C diffusion along the coincidence interface of Cu(001) with TiN(001), matched at 13:9 surface cells, rotated by 33.7°, TiN strained by 1.5% and 1.5%
functional: r²SCAN
remark: this method missed its lab check; an idealized interface
Em of interstitial C along [110]: 1.35 eV
Em of interstitial C along [-110]: 1.35 eV

C diffusion along the coincidence interface of Mo(001) with TiN(001), 8:9 surface unit cells, twist angle 45°, in-plane strain in TiN of -0.7% and -0.7%
functional: RPBE
remark: the same calculation in r2SCAN missed its lab check; an idealized interface
Em of interstitial C along [010]: 2.08 eV
Em of interstitial C along [-100]: 2.08 eV

C diffusion in fcc Cu (bulk)
functional: GGA-PBEsol
remark: the same calculation in r2SCAN missed its lab check
energy barrier for interstitial C migration: 1.20 eV